DFT results

Within r²SCAN+U, Bi6CoO16S2 (C2) is found to have an average vibrational frequency of the bismuth atoms of 108 cm^-1, an average vibrational frequency of the cobalt atoms of 193 cm^-1, an average vibrational frequency of the sulfur atoms of 660 cm^-1 and an average vibrational frequency of the oxygen atoms of 432 cm^-1.
Within DFT (r2SCAN), PdZrGe (Pnma) is found to have an average phonon frequency of 165 cm^-1, a ΘD from the first moment of the phonon DOS of 317 K, a largest phonon DOS gap of 7 cm^-1, a zero-point energy (ZPE) of 30.7 meV per atom and a specific isochoric heat capacity cv at T = 298 K of 0.261 J g⁻¹ K⁻¹.
Within DFT (r2SCAN), ScSe2 (C2/m) is found to have an average vibrational frequency of the scandium atoms of 194 cm^-1 and an average vibrational frequency of the selenium atoms of 138 cm^-1.
Within DFT (r2SCAN), CuRu2P4O14 (P-1) is found to have an average phonon frequency of 500 cm^-1, a ΘD from the first moment of the phonon DOS of 959 K, a largest phonon DOS gap of 143 cm^-1, a zero-point energy (ZPE) of 92.9 meV per atom and a specific isochoric heat capacity cv at T = 298 K of 0.547 J g⁻¹ K⁻¹.
Within DFT (r2SCAN), Ba3Ir2H12 (P-3m1) is found to have an average vibrational frequency of the barium atoms of 85 cm^-1, an average vibrational frequency of the iridium atoms of 108 cm^-1 and an average vibrational frequency of the hydrogen atoms of 1111 cm^-1.
Within r²SCAN+U, Co5SbO8 (C2/c) is found to have an average vibrational frequency of the cobalt atoms of 215 cm^-1, an average vibrational frequency of the antimony atoms of 237 cm^-1 and an average vibrational frequency of the oxygen atoms of 449 cm^-1.
Within DFT (r2SCAN), gamma0-ZnLi2SiO4 is found to have an average vibrational frequency of the lithium atoms of 422 cm^-1, an average vibrational frequency of the zinc atoms of 190 cm^-1, an average vibrational frequency of the silicon atoms of 584 cm^-1 and an average vibrational frequency of the oxygen atoms of 494 cm^-1.
BiBaF7 (Pa-3) was studied in DFT (r2SCAN), where its average vibrational frequency of the barium atoms equals 89 cm^-1, its average vibrational frequency of the bismuth atoms equals 163 cm^-1 and its average vibrational frequency of the fluorine atoms equals 292 cm^-1.
C6H8N2 (P21/c) was studied in r²SCAN+rVV10, where its average vibrational frequency of the carbon atoms equals 832 cm^-1, its average vibrational frequency of the hydrogen atoms equals 1636 cm^-1 and its average vibrational frequency of the nitrogen atoms equals 685 cm^-1.
Sr4N2Se (Cmcm) was studied in DFT (r2SCAN), where its average vibrational frequency of the strontium atoms equals 123 cm^-1, its average vibrational frequency of the nitrogen atoms equals 292 cm^-1 and its average vibrational frequency of the selenium atoms equals 119 cm^-1.
Within DFT (r2SCAN), Al7YN8 (Cm) is found to have an average vibrational frequency of the yttrium atoms of 222 cm^-1, an average vibrational frequency of the aluminum atoms of 414 cm^-1 and an average vibrational frequency of the nitrogen atoms of 589 cm^-1.
Within DFT (r2SCAN), Mg4B2S6O25 (P-3) is found to have an average vibrational frequency of the magnesium atoms of 312 cm^-1, an average vibrational frequency of the boron atoms of 820 cm^-1, an average vibrational frequency of the sulfur atoms of 708 cm^-1 and an average vibrational frequency of the oxygen atoms of 544 cm^-1.
Within r²SCAN+U, Ni2Co(PO4)2 (P21) is found to have an average vibrational frequency of the nickel atoms of 215 cm^-1, an average vibrational frequency of the cobalt atoms of 201 cm^-1, an average vibrational frequency of the phosphorus atoms of 635 cm^-1 and an average vibrational frequency of the oxygen atoms of 523 cm^-1.
Within DFT (r2SCAN), PdCuAgF6 (P42nm) is found to have an average vibrational frequency of the silver atoms of 116 cm^-1, an average vibrational frequency of the copper atoms of 238 cm^-1, an average vibrational frequency of the palladium atoms of 170 cm^-1 and an average vibrational frequency of the fluorine atoms of 247 cm^-1.
Within DFT (r2SCAN), ZnCu3F8 (P1) is found to have an average vibrational frequency of the copper atoms of 206 cm^-1, an average vibrational frequency of the zinc atoms of 184 cm^-1 and an average vibrational frequency of the fluorine atoms of 288 cm^-1.
Within DFT (r2SCAN), CoYGe2 (Cmcm) is found to have an average vibrational frequency of the yttrium atoms of 128 cm^-1, an average vibrational frequency of the cobalt atoms of 213 cm^-1 and an average vibrational frequency of the germanium atoms of 168 cm^-1.